DFT results

Crystal, Symmetry, System, Functional, Remark, Electron affinity (EA) [eV], experiment
gallium tin selenide (Ga2SnSe4), No. 66, "(010) slab, terminated by half a layer of Sn, with Se beneath, from the bulk band edges", r2SCAN+rVV10, -, 3.60, -
Ba3MgGeN4, No. 52, "(001) slab, terminated by 3 Ba, with 2 N beneath, from the bulk band edges", DFT-r2SCAN, -, 0.18, -
dittmarite-type NH4CoPO4·H2O, -, "(110) slab, H-terminated, with half a layer of H, O and O beneath, from the bulk band edges", DFT-HSE06, -, 1.22, -
AgPdAuF6, P42nm, "(101) surface, ending in AgF over F, from the bulk band edges", DFT-r2SCAN, -, 6.97, -
calcium nickel tungsten oxide (Ca2NiWO6), No. 14, "(001) slab, terminated by half a layer of Ca2O2, with 2 O beneath, from the bulk band edges", DFT-HSE06, -, 0.74, -
wurtzite copper(I) iodide, -, "(11-20) slab, CuI-terminated, with CuI beneath, from the bulk band edges", r2SCAN+rVV10, -, 3.02, CuI (F-43m): electron affinity 2.1 eV
barium molybdenum oxide (BaMoO3), No. 8, "(001) slab, terminated by 3 O, with Ba beneath, from the bulk band edges", r2SCAN+U, -, 2.91, -
barium copper fluoride (BaCuF4), No. 36, "(010) slab, F-terminated, with F and Ba beneath, from the bulk band edges", DFT-r2SCAN, -, 4.95, -
Zn2GeSiP4, No. 82, "(101) slab, P-terminated, with Zn beneath, from the bulk band edges", DFT-HSE06, -, 4.12, -
LiGaSi2O6 clinopyroxene, No. 15, "(110) slab, O-terminated, with GaO beneath, from the bulk band edges", DFT-HSE06, -, 2.78, -
AgCuHgSiSe4, No. 82, "(103) slab, Ag-terminated, with Se beneath, from the bulk band edges", DFT-HSE06, -, 4.94, -
InSb3S6, No. 11, "(100) slab, S-terminated, with Sb beneath, from the bulk band edges", DFT-HSE06, -, 3.75, -
Be2SnGeP4, No. 82, "(101) slab, Be-terminated, with P beneath, from the bulk band edges", DFT-r2SCAN, -, 4.09, -
La3ZnAlS7, P63, "(10-10) surface, ending in half a plane of Zn over S, from the bulk band edges", DFT-HSE06, -, 2.80, -
bismuth indium sulfide (Bi3In5S12), No. 12, "(10-1) slab, S-terminated, with S and In beneath, from the bulk band edges", DFT-r2SCAN, -, 4.49, -
BBO, No. 167, "(10-110) slab, O-terminated, with BO beneath, from the bulk band edges", DFT-r2SCAN, -, 1.32, -
calcium aluminum antimonide (Ca3AlSb3), No. 62, "(100) slab, Sb-terminated, with Ca beneath, from the bulk band edges", r2SCAN+rVV10, -, 3.09, -
barium neodymium platinum oxide (BaNd2PtO5), No. 127, "(101) slab, Nd-terminated, with 2 O beneath, from the bulk band edges", DFT-r2SCAN, 4f levels left out, 1.27, -
strontium metaniobate, No. 14, "(012) slab, terminated by 2 O, with SrO2 beneath, from the bulk band edges", DFT-r2SCAN, -, 2.99, -
Sr2RhRuO6, R-3, "(10-14) surface, ending in 2 O over Sr2RhRuO2, from the bulk band edges", DFT-r2SCAN, -, 5.09, -
GaAlAsP, No. 160, "(11-20) slab, GaAlAsP-terminated, with GaAlAsP beneath, from the bulk band edges", DFT-HSE06, -, 3.63, -
strontium palladium oxide (SrPdO3), No. 20, "(110) slab, Sr-terminated, with O beneath, from the bulk band edges", DFT-HSE06, -, 3.51, -
manganese fluoride (MnF5), No. 4, "(021) slab, F-terminated, with F beneath, from the bulk band edges", r2SCAN+rVV10, "The electron affinity lies outside the usual range, so it may be wrong", 9.14, -
AgGaTeSe, No. 9, "(010) slab, GaSe-terminated, with AgTe beneath, from the bulk band edges", r2SCAN+rVV10, -, 4.60, -